First-principles data

VCl3 in #148, sheet, 1 layer; vdW-DF2; net magnetic moment μ 0.5 μB/atom
ordered Mg0.5Zn0.5Se in #65; PBEsol; electron effective mass m* 0.15 m₀
InCdGaF6 in P312, S substituting for F, 1 in 18; PBEsol (remark: doubtful: the result may have an error that comes from the set-up or the analysis); largest atomic spin magnetic moment 0.221 Bohr magnetons
NiTaSi in #166, Ge_Si center, 1 in 8; r2SCAN+SOC; density of electronic states g(E) within roughly 0.4 eV on either side of the Fermi level 0.506 states/eV per atom
(010)-oriented Na3Fr2Br5 surface in #12, 9.3 Å film; rMS-RPBEl; electron affinity (EA) 1.5 eV
Bi3Sb5O4S8 in #44; HSE06+D3(BJ); calculated bandgap energy 0.6 eV
Ni4Ti in #87; SevenNet-l3i5 (machine-learned potential); average volume per atom 11 Å3/atom
Sb4Te3 in #12, Mn_Sb center (site 4 of 4), 1 in 24; HSE06 (remark: doubtful: it includes the strain energy of another functional's geometry); substitutional energy -1.2 eV